At the HSE06 level, triclinic SnPb5C4Ge2 in P1 shows an energy of formation of 1.12 eV per atom.
At the RPA@r²SCAN level, rhombohedral BSe in R-3m shows an energy of formation of -0.29 eV per atom.